First-principles data

| formula | symmetry | system | method | remark | result |
|---|---|---|---|---|---|
| amorphous In-Ga-Zn oxide (In:Ga:Zn = 10:1:1) | - | In atom (bonded to 5 O; 2.88 Å from the defect) at interstitial H (charge +1; as a hydroxyl; nearest metals In at 2.5 Å, In at 2.6 Å, In at 2.7 Å, In at 2.9 Å and In at 3.1 Å) | HSE06 on r2SCAN geometries | such values missed their lab check, which had only other elements; a learned potential made the glass; includes a lasting rearrangement of the glass; the sign means little, as η is near 1 | ¹¹⁵In nuclear quadrupole coupling constant (C_Q) 138 MHz |
| gaseous YCl2I | - | name: dichloroiodoyttrium | ωB97M-V//ωB97X-D3(BJ) | - | Y 4d character of the added electron's orbital in the geometry-optimised anion 41 %; Y 5s character of the added electron's orbital in the geometry-optimised anion 40 %; proportion of the added electron's orbital lying outside the occupied shells of the free atoms at the optimized anion geometry 18 %; RMS orbital radius of the additional electron in the relaxed negative ion 2.1 Å |
| the gas-phase ion-pair formation e⁻ + SnH2F → SnHF⁺ + H⁻ + e⁻ | - | - | PBE0-D3(BJ)//ωB97X-D3(BJ) | not checked against measurements | thermochemical reaction threshold ΔE(0 K) 10.23 eV |
| the reaction H2O* + F* → HF* + OH* on Al-terminated θ-CuAl2(001) | - | - | harmonic transition-state theory on r2SCAN+rVV10//rev-vdW-DF2 | the same calculation in rev-vdW-DF2 missed its lab check on barriers; a lower minimum than the products' lies just after the saddle | log10 of the reverse reaction rate per site in s⁻¹ at unit coverages and 300 °C 12.7 |
| wurtzite GaN co-doped with Ca (4.17% of cation sites) and Ti (4.17% of cation sites) | - | stress-free, one quasi-random Ga44Ca2Ti2N48 cell | DFT (PBEsol) | not checked against measurements | stiffened longitudinal acoustic velocity along c 7.65 km/s |
| isolated system of one neutral iridium atom and one neutral gold atom | - | lowest electronic state found, relative to the separate atoms | scalar-relativistic PBE0 | not checked against measurements | potential energy of interaction with the atoms 0.45 Å apart 7962.2 eV; potential energy of interaction with the atoms 0.5 Å apart 5529.1 eV; potential energy of interaction with the atoms 0.6 Å apart 2844.3 eV; potential energy of interaction with the atoms 0.7 Å apart 1579.1 eV; potential energy of interaction with the atoms 0.8 Å apart 913.5 eV; potential energy of interaction with the atoms 0.9 Å apart 544.2 eV |
| α-Al2O3 | R-3c | Sb on Al's site, charge -3, spin 1/2, about C1 symmetry, nucleus: Al with 6 O at 1.86 to 2.06 Å, 2.75 Å from the atom with the most spin | r2SCAN on HSE06 geometries | this charge is never the stable one; the isotropic part lacks core polarization | ²⁷Al Fermi contact coupling A_iso 105 MHz; axial part b of the aluminum-27 hyperfine interaction (A∥ = A_iso + 2b) 8.58 MHz |
| monoclinic hafnia | - | H–Sr defect pair (H_i–Sr_Hf), net spin 1 μB at charge +2 and 0 μB at charge +1, in a metastable form at charge +1 | HSE06 hybrid DFT | the host also self-traps holes; from an extrapolated curve; such barriers missed their lab check, and real ones can be far lower | height of the crossing point above the initial-state minimum in the configuration coordinate diagram, hole capture at q = +1 0.14 eV; Marcus hole-capture barrier, q = +1 0.16 eV |
| clean TiN(100) | - | surface Ti atom (bonded to 5 N, and to F of the adsorbate; 0.1 Å above the adsorbate-free surface's top heavy atom) beside reacted hexafluorobutadiene (split into C4F5 (on Ti) and F (on Ti)), coverage 0.86 per nm² | r2SCAN ΔSCF on r2SCAN+rVV10 geometries | its lab check passed, but had no case like this; its calibration, in a metal, may not carry over; other products may be lower | Fermi-referenced Ti 2p3/2 XPS binding energy calibrated to a single measured peak 455.65 eV |
| gaseous Hf(OiPr)2⁺ | - | doublet, cation of: diisopropoxohafnium | ωB97X-D3(BJ) | - | central atom–ligand distance d(Hf–O) 1.842 Å; θ(O–Hf–O) 113 degrees |
| Si-terminated TiSi(210) (lattice constants b < c < a) with adsorbed TiBr | - | - | RPBE//rev-vdW-DF2 | the same calculation in rev-vdW-DF2 missed its lab check | formation energy with Ti(s), HBr(g) and H2(g) as reference states -1.16 eV |
| bare Al(111) | - | surface Al atom (bonded to H and 6 Al; 0.4 Å above the adsorbate-free surface's top heavy atom) beside reacted HCl (split into Cl (on Al) and H (on Al)), coverage 0.91 per nm² | r2SCAN on r2SCAN+rVV10 geometries | other products may be lower | net Bader charge of the aluminum atom in the ground state 0.89 e; QTAIM charge of Al in the presence of the core hole, including the hole's charge -0.46 e |
| tin interstitial in amorphous SiO2 | - | Fermi level at mid-gap | r2SCAN+rVV10 on r2SCAN geometries | not checked against measurements; a learned potential made the glass | stable charge state q 1 e |
| Mo/TiN/Mo trilayer of bcc Mo(110) and N-terminated rock-salt TiN(111), 7 atomic planes thick | - | listed from the bottom up, matched at 10:9:10 surface cells, strained by up to 0.9%, close-packed rows parallel | DFT (PBEsol) | the same calculation in r2SCAN missed its lab check; an idealized interface | thermodynamic work of adhesion, upper molybdenum on TiN 5.61 J m-2 |
| the gas-phase silylation BBr3 + SiH4 → BBr2SiH3 + HBr | - | - | ωB97M-V//ωB97X-D3(BJ) | not checked against measurements | enthalpy of the singlet transition state relative to the separated reactants at 298 K 154.8 kJ/mol |
| gaseous HfCpF3⁻ | - | doublet, anion of: (cyclopentadienyl)trifluorohafnium | ωB97X-D3(BJ) | the ion is at best metastable | shortest distance from the central hafnium atom to a ligand carbon atom 2.498 Å; maximum Hf–C distance (central atom to ligand) 2.622 Å; shortest distance from the central hafnium atom to a ligand fluorine atom 1.987 Å; maximum Hf–F distance (central atom to ligand) 2.000 Å; Cp-Hf-F angle (min.) 102 degrees; maximum Cp_cent–Hf–F angle 156 degrees |
| supported Cu_4 cluster on (2×1) Si(100) with a non-alternating NH2/H termination (one of each per dimer, NH2 on one side of the row only) | - | unreacted with the surface | r2SCAN+rVV10 | this method missed its lab check; may include a change of the surface itself; an atom lies within the surface; rests on an intact structure that is metastable against reacting with the surface | energy of the heaped or upright form less the flat-lying form -0.05 eV |
| amorphous InGaZnO_x (In/Ga/Zn molar ratio 1/3/2) | - | Zn atom (neighbours O at 1.91, 1.99, 2.04 and 2.15 Å; H at 1.71 Å; nearest metal Ga at 2.98 Å; 1.71 Å from the defect) at interstitial H (charge 0; as H on metal; nearest metals Zn at 1.7 Å, Zn at 1.9 Å, Zn at 2.7 Å, In at 2.8 Å and Zn at 2.8 Å) | LAK on r2SCAN geometries | a learned potential made the glass; this form is never the stable one in HSE06 | spin-up minus spin-down s-electron count in the atomic PAW sphere -0.001 electrons; np↑ − np↓ within the atomic PAW sphere 0.001 electrons; d spin density integrated over the atom's PAW sphere 0.086 electrons |
| gas-phase dissociative ionization e⁻ + P(iPr)Cl2 → PCl2⁺ + iPr + 2 e⁻ | - | - | PBE0-D3(BJ)//ωB97X-D3(BJ) | not checked against measurements | thermochemical reaction threshold ΔE(0 K) 11.36 eV |
| alpha-gallium nitride | - | vacancy on the Ga sublattice (VGa), charge -1, spin 1, about Cs symmetry, nucleus: N with 3 Ga at 1.86 to 1.87 Å, 3.48 Å from the atom with the most spin, mean of 2 alike | HSE06 hybrid DFT | - | Np↑ − Np↓ in the atom's PAW sphere 0.046 electrons |
| reaction OH* → H* + O* on Al-terminated RuAl(100) precovered with 20.5 O per nm² | - | 1.07 nm² cell | harmonic transition-state theory on rev-vdW-DF2 | this method missed its lab check on clean surfaces' barriers; the surface itself rearranges; the layer rearranges into a higher form than its reference, and a lower one may exist; an adsorbed state may be short-lived; the layer has a lower arrangement that the search missed; the barrier may be too high, as the path starts above the reactants' lowest state; the saddle has no imaginary mode on a rigid slab; may include a further rebuilding of the surface | log10 k_fwd (s⁻¹) at 200 °C -15.6; log10 k_fwd (s⁻¹) at 300 °C -10.5; log10 k_fwd (s⁻¹) at 400 °C -7.0 |
| gaseous GeHEt | - | name: ethylhydridogermanium | ωB97M-V//ωB97X-D3(BJ) | not checked against measurements | VIE 8.55 eV; ionization energy (adiabatic) 8.16 eV; VEA 0.68 eV; adiabatic electron affinity 0.76 eV; VDE (anion) 0.80 eV |
| amorphous InGaZnO_x (In/Ga/Zn molar ratio 5/1/3) | - | In atom (with a share of the trapped electrons; neighbours O at 2.15, 2.18, 2.18 and 2.23 Å; nearest metal Ga at 2.99 Å; 2.12 Å from the defect) at an O vacancy (charge 0; the missing O was bonded to 2 In, 1 Ga and 1 Zn; nearest metals Ga at 1.8 Å, In at 2.1 Å, In at 2.1 Å, Zn at 2.5 Å and Ga at 3.5 Å) | LAK ΔSCF on r2SCAN geometries | not checked against measurements; a learned potential made the glass | In 3d core-level shift (CLS) from the mean In binding energy in the pristine film -0.24 eV |
| reaction MoBr* → Mo* + Br* on Mo/N-terminated β-Mo2N(001) | - | - | r2SCAN+rVV10//rev-vdW-DF2 | this method puts whole depositions too far uphill | ΔE_rxn (species adsorbed separately) 0.32 eV |